When B1 Na1 S2 (space group R-3c) is calculated with DFT (r2SCAN), the vibrational contribution to the free energy at 50 K is 58 meV/atom, the vibrational contribution to the free energy at 100 K is 54 meV/atom, the vibrational contribution to the free energy at 200 K is 38 meV/atom, the vibrational contribution to the free energy at 298 K is 13 meV/atom, the vibrational contribution to the free energy at 600 K is -101 meV/atom and the vibrational contribution to the free energy at 1000 K is -307 meV/atom.

When Cd1 Cl4 Na2 (space group Pbam) is calculated with DFT (r2SCAN), the vibrational contribution to the free energy at 50 K is 25 meV/atom, the vibrational contribution to the free energy at 100 K is 20 meV/atom, the vibrational contribution to the free energy at 200 K is -3 meV/atom, the vibrational contribution to the free energy at 298 K is -37 meV/atom, the vibrational contribution to the free energy at 600 K is -185 meV/atom and the vibrational contribution to the free energy at 1000 K is -441 meV/atom.

When B2 H1 O9 P2 Rb1 (space group P21/c) is calculated with DFT (r2SCAN), the vibrational contribution to the free energy at 50 K is 118 meV/atom, the vibrational contribution to the free energy at 100 K is 117 meV/atom, the vibrational contribution to the free energy at 200 K is 109 meV/atom, the vibrational contribution to the free energy at 298 K is 97 meV/atom, the vibrational contribution to the free energy at 600 K is 34 meV/atom and the vibrational contribution to the free energy at 1000 K is -98 meV/atom.

We ran r2SCAN+U on kieserite-type CoSO4·H2O and found that its vibrational contribution to the free energy at 50 K is 140 meV/atom, its vibrational contribution to the free energy at 100 K is 139 meV/atom, its vibrational contribution to the free energy at 200 K is 132 meV/atom, its vibrational contribution to the free energy at 298 K is 120 meV/atom, its vibrational contribution to the free energy at 600 K is 55 meV/atom and its vibrational contribution to the free energy at 1000 K is -78 meV/atom.

When O4 S1 Sn1 (space group Pnma) is calculated with r2SCAN+rVV10, the vibrational contribution to the free energy at 50 K is 84 meV/atom, the vibrational contribution to the free energy at 100 K is 81 meV/atom, the vibrational contribution to the free energy at 200 K is 68 meV/atom, the vibrational contribution to the free energy at 298 K is 49 meV/atom, the vibrational contribution to the free energy at 600 K is -44 meV/atom and the vibrational contribution to the free energy at 1000 K is -218 meV/atom.

We ran r2SCAN+U on NiCr2O4 (space group Ima2) and found that its vibrational contribution to the free energy at 50 K is 75 meV/atom, its vibrational contribution to the free energy at 100 K is 74 meV/atom, its vibrational contribution to the free energy at 200 K is 68 meV/atom, its vibrational contribution to the free energy at 298 K is 55 meV/atom, its vibrational contribution to the free energy at 600 K is -17 meV/atom and its vibrational contribution to the free energy at 1000 K is -168 meV/atom.

When BiMg2ScO6 (space group R3) is calculated with DFT (r2SCAN), the vibrational contribution to the free energy at 50 K is 68 meV/atom, the vibrational contribution to the free energy at 100 K is 67 meV/atom, the vibrational contribution to the free energy at 200 K is 60 meV/atom, the vibrational contribution to the free energy at 298 K is 46 meV/atom, the vibrational contribution to the free energy at 600 K is -32 meV/atom and the vibrational contribution to the free energy at 1000 K is -192 meV/atom.

We ran r2SCAN+rVV10 on Bi2 Sb1 Se3 (space group P-3m1) and found that its vibrational contribution to the free energy at 50 K is 17 meV/atom, its vibrational contribution to the free energy at 100 K is 9 meV/atom, its vibrational contribution to the free energy at 200 K is -21 meV/atom, its vibrational contribution to the free energy at 298 K is -63 meV/atom, its vibrational contribution to the free energy at 600 K is -237 meV/atom and its vibrational contribution to the free energy at 1000 K is -527 meV/atom.

We ran DFT (r2SCAN) on Al3 Ir1 (space group P63/mmc) and found that its vibrational contribution to the free energy at 50 K is 46 meV/atom, its vibrational contribution to the free energy at 100 K is 43 meV/atom, its vibrational contribution to the free energy at 200 K is 30 meV/atom, its vibrational contribution to the free energy at 298 K is 8 meV/atom, its vibrational contribution to the free energy at 600 K is -101 meV/atom and its vibrational contribution to the free energy at 1000 K is -303 meV/atom.

When C1 Ge1 Mn3 (space group I4/mcm) is calculated with DFT (r2SCAN), the vibrational contribution to the free energy at 50 K is 53 meV/atom, the vibrational contribution to the free energy at 100 K is 51 meV/atom, the vibrational contribution to the free energy at 200 K is 40 meV/atom, the vibrational contribution to the free energy at 298 K is 20 meV/atom, the vibrational contribution to the free energy at 600 K is -80 meV/atom and the vibrational contribution to the free energy at 1000 K is -270 meV/atom.

When Ca2TiO4 (space group Pnma) is calculated with DFT (r2SCAN), the vibrational contribution to the free energy at 50 K is 66 meV/atom, the vibrational contribution to the free energy at 100 K is 64 meV/atom, the vibrational contribution to the free energy at 200 K is 56 meV/atom, the vibrational contribution to the free energy at 298 K is 40 meV/atom, the vibrational contribution to the free energy at 600 K is -45 meV/atom and the vibrational contribution to the free energy at 1000 K is -214 meV/atom.

We ran DFT (r2SCAN) on Al1 Cu1 La2 S5 (space group Cmc21) and found that its vibrational contribution to the free energy at 50 K is 37 meV/atom, its vibrational contribution to the free energy at 100 K is 34 meV/atom, its vibrational contribution to the free energy at 200 K is 17 meV/atom, its vibrational contribution to the free energy at 298 K is -10 meV/atom, its vibrational contribution to the free energy at 600 K is -133 meV/atom and its vibrational contribution to the free energy at 1000 K is -356 meV/atom.

We ran r2SCAN+U+rVV10 on α-CoI2 (space group P-3m1) and found that its vibrational contribution to the free energy at 50 K is 17 meV/atom, its vibrational contribution to the free energy at 100 K is 10 meV/atom, its vibrational contribution to the free energy at 200 K is -20 meV/atom, its vibrational contribution to the free energy at 298 K is -62 meV/atom, its vibrational contribution to the free energy at 600 K is -234 meV/atom and its vibrational contribution to the free energy at 1000 K is -523 meV/atom.

We ran DFT (r2SCAN) on ScSn2 (space group I41/amd) and found that its vibrational contribution to the free energy at 50 K is 23 meV/atom, its vibrational contribution to the free energy at 100 K is 17 meV/atom, its vibrational contribution to the free energy at 200 K is -7 meV/atom, its vibrational contribution to the free energy at 298 K is -43 meV/atom, its vibrational contribution to the free energy at 600 K is -197 meV/atom and its vibrational contribution to the free energy at 1000 K is -461 meV/atom.

When C10H8O6Zn (space group C2/c) is calculated with r2SCAN+rVV10, the vibrational contribution to the free energy at 50 K is 190 meV/atom, the vibrational contribution to the free energy at 100 K is 188 meV/atom, the vibrational contribution to the free energy at 200 K is 182 meV/atom, the vibrational contribution to the free energy at 298 K is 173 meV/atom, the vibrational contribution to the free energy at 600 K is 122 meV/atom and the vibrational contribution to the free energy at 1000 K is 16 meV/atom.

When Ca3 P1 Sb1 (space group Pnma) is calculated with r2SCAN+rVV10, the vibrational contribution to the free energy at 50 K is 29 meV/atom, the vibrational contribution to the free energy at 100 K is 25 meV/atom, the vibrational contribution to the free energy at 200 K is 3 meV/atom, the vibrational contribution to the free energy at 298 K is -29 meV/atom, the vibrational contribution to the free energy at 600 K is -170 meV/atom and the vibrational contribution to the free energy at 1000 K is -416 meV/atom.

When As1 Ca2 N1 Zn1 (space group P21/m) is calculated with DFT (r2SCAN), the vibrational contribution to the free energy at 50 K is 41 meV/atom, the vibrational contribution to the free energy at 100 K is 38 meV/atom, the vibrational contribution to the free energy at 200 K is 23 meV/atom, the vibrational contribution to the free energy at 298 K is -3 meV/atom, the vibrational contribution to the free energy at 600 K is -121 meV/atom and the vibrational contribution to the free energy at 1000 K is -336 meV/atom.

When O3 Te1 (space group C2/m) is calculated with r2SCAN+rVV10, the vibrational contribution to the free energy at 50 K is 79 meV/atom, the vibrational contribution to the free energy at 100 K is 77 meV/atom, the vibrational contribution to the free energy at 200 K is 69 meV/atom, the vibrational contribution to the free energy at 298 K is 55 meV/atom, the vibrational contribution to the free energy at 600 K is -21 meV/atom and the vibrational contribution to the free energy at 1000 K is -177 meV/atom.

When F6 K3 N1 O3 Si1 (space group P63/mmc) is calculated with DFT (r2SCAN), the vibrational contribution to the free energy at 50 K is 70 meV/atom, the vibrational contribution to the free energy at 100 K is 67 meV/atom, the vibrational contribution to the free energy at 200 K is 53 meV/atom, the vibrational contribution to the free energy at 298 K is 31 meV/atom, the vibrational contribution to the free energy at 600 K is -71 meV/atom and the vibrational contribution to the free energy at 1000 K is -260 meV/atom.

We ran r2SCAN+rVV10 on Cd4SeS3 (space group R3m) and found that its vibrational contribution to the free energy at 50 K is 29 meV/atom, its vibrational contribution to the free energy at 100 K is 23 meV/atom, its vibrational contribution to the free energy at 200 K is -1 meV/atom, its vibrational contribution to the free energy at 298 K is -35 meV/atom, its vibrational contribution to the free energy at 600 K is -184 meV/atom and its vibrational contribution to the free energy at 1000 K is -440 meV/atom.

We ran r2SCAN+U on Mn2 O4 Sn1 (space group Imma) and found that its vibrational contribution to the free energy at 50 K is 61 meV/atom, its vibrational contribution to the free energy at 100 K is 59 meV/atom, its vibrational contribution to the free energy at 200 K is 50 meV/atom, its vibrational contribution to the free energy at 298 K is 33 meV/atom, its vibrational contribution to the free energy at 600 K is -56 meV/atom and its vibrational contribution to the free energy at 1000 K is -231 meV/atom.

When Cd2TeSe (space group R3m) is calculated with r2SCAN+rVV10, the vibrational contribution to the free energy at 50 K is 18 meV/atom, the vibrational contribution to the free energy at 100 K is 10 meV/atom, the vibrational contribution to the free energy at 200 K is -20 meV/atom, the vibrational contribution to the free energy at 298 K is -63 meV/atom, the vibrational contribution to the free energy at 600 K is -236 meV/atom and the vibrational contribution to the free energy at 1000 K is -526 meV/atom.

When H6 Pt1 Rb2 (space group Fm-3m) is calculated with DFT (r2SCAN), the vibrational contribution to the free energy at 50 K is 143 meV/atom, the vibrational contribution to the free energy at 100 K is 140 meV/atom, the vibrational contribution to the free energy at 200 K is 127 meV/atom, the vibrational contribution to the free energy at 298 K is 108 meV/atom, the vibrational contribution to the free energy at 600 K is 27 meV/atom and the vibrational contribution to the free energy at 1000 K is -124 meV/atom.

We ran r2SCAN+U on Bi1 Ni1 O6 Ta1 (space group P42nm) and found that its vibrational contribution to the free energy at 50 K is 64 meV/atom, its vibrational contribution to the free energy at 100 K is 63 meV/atom, its vibrational contribution to the free energy at 200 K is 53 meV/atom, its vibrational contribution to the free energy at 298 K is 36 meV/atom, its vibrational contribution to the free energy at 600 K is -53 meV/atom and its vibrational contribution to the free energy at 1000 K is -226 meV/atom.

We ran r2SCAN+rVV10 on Ruddlesden-Popper Ba3Zr2S7 (space group P42/mnm) and found that its vibrational contribution to the free energy at 50 K is 30 meV/atom, its vibrational contribution to the free energy at 100 K is 25 meV/atom, its vibrational contribution to the free energy at 200 K is 3 meV/atom, its vibrational contribution to the free energy at 298 K is -30 meV/atom, its vibrational contribution to the free energy at 600 K is -173 meV/atom and its vibrational contribution to the free energy at 1000 K is -422 meV/atom.

When Al4TiO8 (space group C2/m) is calculated with DFT (r2SCAN), the vibrational contribution to the free energy at 50 K is 88 meV/atom, the vibrational contribution to the free energy at 100 K is 88 meV/atom, the vibrational contribution to the free energy at 200 K is 84 meV/atom, the vibrational contribution to the free energy at 298 K is 74 meV/atom, the vibrational contribution to the free energy at 600 K is 12 meV/atom and the vibrational contribution to the free energy at 1000 K is -122 meV/atom.

When Ag2 F6 Hf1 (space group P-62m) is calculated with DFT (r2SCAN), the vibrational contribution to the free energy at 50 K is 44 meV/atom, the vibrational contribution to the free energy at 100 K is 41 meV/atom, the vibrational contribution to the free energy at 200 K is 25 meV/atom, the vibrational contribution to the free energy at 298 K is 0.0 meV/atom, the vibrational contribution to the free energy at 600 K is -117 meV/atom and the vibrational contribution to the free energy at 1000 K is -329 meV/atom.

When O7 Si2 Sr2 Zn1 (space group P-421m) is calculated with DFT (r2SCAN), the vibrational contribution to the free energy at 50 K is 77 meV/atom, the vibrational contribution to the free energy at 100 K is 75 meV/atom, the vibrational contribution to the free energy at 200 K is 66 meV/atom, the vibrational contribution to the free energy at 298 K is 49 meV/atom, the vibrational contribution to the free energy at 600 K is -37 meV/atom and the vibrational contribution to the free energy at 1000 K is -203 meV/atom.

When Ca1 O9 V4 (space group P4/n) is calculated with r2SCAN+U, the vibrational contribution to the free energy at 50 K is 75 meV/atom, the vibrational contribution to the free energy at 100 K is 74 meV/atom, the vibrational contribution to the free energy at 200 K is 67 meV/atom, the vibrational contribution to the free energy at 298 K is 52 meV/atom, the vibrational contribution to the free energy at 600 K is -26 meV/atom and the vibrational contribution to the free energy at 1000 K is -185 meV/atom.

We ran DFT (r2SCAN) on ZnAl2O4 spinel (space group Fd-3m) and found that its vibrational contribution to the free energy at 50 K is 84 meV/atom, its vibrational contribution to the free energy at 100 K is 84 meV/atom, its vibrational contribution to the free energy at 200 K is 79 meV/atom, its vibrational contribution to the free energy at 298 K is 69 meV/atom, its vibrational contribution to the free energy at 600 K is 5 meV/atom and its vibrational contribution to the free energy at 1000 K is -133 meV/atom.

We ran DFT (r2SCAN) on Ca1 S4 Tm2 (space group Pnma) and found that its vibrational contribution to the free energy at 50 K is 35 meV/atom, its vibrational contribution to the free energy at 100 K is 31 meV/atom, its vibrational contribution to the free energy at 200 K is 15 meV/atom, its vibrational contribution to the free energy at 298 K is -13 meV/atom, its vibrational contribution to the free energy at 600 K is -139 meV/atom and its vibrational contribution to the free energy at 1000 K is -365 meV/atom.

We ran DFT (r2SCAN) on Ca2 O7 V2 (space group C2/m) and found that its vibrational contribution to the free energy at 50 K is 71 meV/atom, its vibrational contribution to the free energy at 100 K is 69 meV/atom, its vibrational contribution to the free energy at 200 K is 59 meV/atom, its vibrational contribution to the free energy at 298 K is 42 meV/atom, its vibrational contribution to the free energy at 600 K is -46 meV/atom and its vibrational contribution to the free energy at 1000 K is -217 meV/atom.